Computed values

Compound, Case, Method, Remark, Result
reaction AlH(CH3)2* → AlH(CH3)* + CH3* on Al-terminated RuAl(100) precovered with 3.1 (Cp) per nm², surface cell area 1.61 nm², rev-vdW-DF2, this method puts whole depositions too far uphill; an adsorbed state may be short-lived, ΔE_rxn (species adsorbed separately) -0.10 eV
a-LaAlO3, "reaction La-O + CH3OH → La-OCH3 + H-O of one molecule with one La-O bond, mean value for 3 representative bonds", r2SCAN on r2SCAN+rVV10 geometries, the same calculation in r2SCAN+rVV10 missed its lab check on reaction energies; a learned potential made the glass; the search is unsure in glasses with a metal; many such bonds gave no path; at some sites the attacked bond doesn't fully break; at some sites it includes a lasting rearrangement of the glass, "net reaction energy E_rxn (reference: molecule in vacuum and empty glass matrix, negative values favorable) 2.07 eV"